r2SCAN run on ferroelectric LiTaO3 (R3c), O-site P (PO) finished: nearest-neighbor P-Li distance (charge state -1) = 2.23 angstrom, P dopant offset from the lattice site at q = -1 = 0.45 angstrom
r2SCAN run on In-Ga-Zn oxide (amorphous, 1:4:1 metal atomic ratio), metal with a share of the trapped electrons at interstitial H (charge -1; with two electrons trapped on metals) (remark: such values missed their lab check, which had only other elements; a learned potential made the glass; some sites may ionize in a larger cell; most sites include a lasting rearrangement of the glass; most sites are probably less stable than at charge +1) finished: average absolute ¹¹⁵In quadrupole coupling constant C_Q over 9 sites occupied by In = 327 MHz, unsigned quadrupolar coupling C_Q of the ¹¹⁵In nucleus, lowest value among 9 sites where the species is In = 171 MHz, highest absolute value of C_Q(¹¹⁵In) across 9 sites occupied by indium = 496 MHz, 1σ scatter of absolute ¹¹⁵In C_Q values over 9 sites occupied by In = 97 MHz
B3LYP-D4/C-PCM with no outer waters run on aqueous [In(C6H5O7)(H2O)3], octahedral, singlet, ligand bound by 1 alcohol O and 2 carboxyl O, protonated at carboxyl O; ligand, in any protonation state: citrate finished: oxygen–hydrogen bond length for the most positive hydrogen = 0.974 angstrom, ZPE correction = 501.7 kJ/mol, ligancy of In = 6
RPBE//rev-vdW-DF2 run on CF3CHCHC(CF3)O_ads → CF3CCHC(CF3)O_ads + H_ads on aluminum-terminated theta-phase CuAl2(001) finished: Ea from the adsorbed reactant = 1.47 eV, transition-state energy referenced to the vapour-phase reactant = -0.34 eV